Calculated properties

We ran r²SCAN on YMoGe3 (P63/mmc) and found that its formation energy is -0.4 eV/atom.